3C-silicon carbide, boron-nitrogen pair (BC–NC), 3C polytype, charge +1, spin 1/2, about Cs symmetry, nucleus: Si with 3 C at 1.89 Å and 1 B at 1.94 Å, 1.94 Å from the atom with the most spin by r2SCAN on HSE06 geometries (remark: the isotropic part lacks core polarization) => ²⁹Si isotropic hf coupling (A_xx + A_yy + A_zz)/3 19.9 MHz, ²⁹Si dipolar hyperfine coupling T (A∥ = a_iso + 2T) 0.64 MHz
diplatinum silicide [No. 139], freestanding [100]-oriented nanowire, 0.63 nm in diameter,, 8 atoms/cell, cell formula Pt5Si3 by PBEsol on rescaled r2SCAN geometries (remark: partly reconstructed from the ideal cut) => smeared DOS at E_F (Fermi level inside the gap) 0.204 states/(eV atom)
MoN [Pnma], Zr migration by the vacancy mechanism, on Mo's site, paired with a vacancy of Mo, axes b < c < a by r2SCAN (remark: a structure wasn't relaxed in its final electronic state) => net atomic charge of Zr from Bader analysis, lowest-energy state 2.13 e, magnetic moment of Zr in the lowest-energy state 0 μB, relaxation volume Ω_rel of the lowest-energy state -0.8 Å³, closest Zr-N contact in the lowest-energy structure 2.16 angstrom, closest Zr-Mo contact in the lowest-energy structure 2.78 angstrom
GeH(GeH3)(OH)-GeH3 germanium cluster model with its Ge-Ge bond oxidized by H2O2 and HCl in aqueous solution, 3 additional explicit water molecules, 1 M preassociated etchant, stepwise oxidation by ωB97M-V/C-PCM//B3LYP-D4 (remark: this method missed its lab check; no saddle was found, so a constrained structure stands in for it) => free energy of the Ge–O bond-forming transition state TS1 relative to the isolated reactants at 25 °C 16.1 kJ/mol
bare W(110) slab, Cl atom (bonded to 3 W of the surface; one of 3 alike) of reacted PCl3 (split into P (on W) and 3 × Cl (on W)), θ = 0.88 nm⁻² by r2SCAN+rVV10 (remark: other products may be lower) => shortest Cl–W bond length to the surface 2.48 angstrom, longest Cl–W(surf) bond length 2.60 angstrom, vertical offset Δz from the highest non-H atom of the pre-adsorption surface 1.9 angstrom
defect complex of an oxygen vacancy and an added hydrogen atom near the a-SiO2/a-InGaZnO4 heterointerface, distance from interface 2 into the amorphous SiO2: 5.6 Å by HSE06 (remark: one site in one model; the passivant doesn't stay bonded at the defect; this method missed its lab check) => defect level (+3/+1) above E_V of a-InGaZnO4 1.90 eV
a-InGaZnO4 (low density, 5.53 g/cc), O atom (of a hydroxyl; neighbours In at 2.18 Å (which has 6 O), In at 2.25 Å (6 O); H at 0.967 Å; 0.97 Å from the defect) at interstitial H (charge +1; as a hydroxyl; nearest metals In at 2.7 Å, In at 2.8 Å, In at 3.0 Å, Ga at 3.2 Å and Ga at 3.3 Å) by r2SCAN (remark: not checked against measurements; a learned potential made the glass; includes a lasting rearrangement of the glass; without the cell's charged background, about 0.2 eV higher per unit of positive charge; with the core hole its sign may differ) => initial-state contribution to the O 1s binding energy shift from the average over O atoms in the defect-free film 0.31 eV, initial-state O 1s core-level shift (CLS) from the same atom's binding energy in the pristine structure 0.59 eV
monolayer Ga2S2Se in the α-In2Se3 structure with atomic sequence S–Ga–S–Ga–Se from bottom to top, also polar but AbBaC-stacked, relaxed at its own lattice parameter, the polar form meaning the one with its fourfold metal underneath by LDA (remark: not checked against measurements) => energy relative to the polar phase 11.18 meV per 5-atom cell
Al0.25Ga0.75N with Si3N4 films on its polar faces, N atom (bonded to 1 H at 1.02 Å and 2 Si at 1.75 to 1.81 Å; 2.7 Å from the defect's centre; 2.2 Å into the amorphous Si3N4 from the interface at the N face (000-1) of Al0.25Ga0.75N) at an N vacancy (charge -1; 3.7 Å into the amorphous Si3N4 from the interface at the N face (000-1) of Al0.25Ga0.75N) in a stack by HSE06 ΔSCF (remark: atoms' shifts narrowly missed their lab check; one small model of the interface) => N 1s chemical shift relative to the same atom in the absence of the defect -0.29 eV
bare copper (111) substrate, band of the skeletal bend at C bonded to Mo and O (mixed with the skeletal bend at Mo bonded to five C and four Cu; the 2nd highest in wavenumber of 3 such; 4 modes per cell) at the reacting site after the step Mo(CO)6 → Mo(CO)5* + CO*, simulation cell of 0.9 nm² by r2SCAN+rVV10 (remark: not checked against measurements; the product may have lower forms) => IR intensity per cell from the dynamic dipole normal to the surface 4.1 km/mol
glassy Ga2O3, reaction Ga-O + HF → Ga-F + H-O of one molecule with one Ga-O bond, bond selected as typical, Ga–O distance 1.9 Å, first shell of 4 O for the attacked Ga and 3 Ga for the leaving O, Ga–O–Ga angles involving the bond 101°, 137° by r2SCAN+rVV10 (remark: this method missed its lab check on reaction energies; a learned potential made the glass; other bonds change too; the search is unsure in glasses with a metal; the molecule falls apart with no barrier; includes a lasting rearrangement of the glass) => energy of the product minus that of the free molecule plus the empty glass -0.33 eV
polar orthorhombic Hf0.5Zr0.5O2 with Ce substituting for 12.5% of the cations, (001) film, 0% biaxial strain, Hf14Zr14Ce4O64 SQS cell, homogeneous polarization switching with polar and spacer layers interchanged by r2SCAN+rVV10 (remark: this method missed its lab check; real films switch at far lower fields) => intrinsic E_c from the steepest slope of the path (forward) 10.4 MV/cm, E_c (intrinsic, max. path slope, backward) 9.0 MV/cm